Simulation summary

Within LDA on rescaled PBEsol geometries, the step running along the [1-10] direction on the (110) facet of MoSi2 (C11b structure, unreconstructed, one-layer-high step edge) (remark: not checked against measurements; not converged with the slab's thickness or the k-mesh; fitted to a few narrow terraces) is found to have a step-step interaction coefficient A (energy per unit length A/w², terrace width w) of -750 meV Å.
The open step along [11-2] on the (111) surface of Cu [Fm-3m] (unreconstructed, one layer high) was studied in PBEsol (remark: not checked against measurements; fitted to a few narrow terraces), where its step-step interaction coefficient A (energy per unit length A/w², terrace width w) equals 111 meV Å.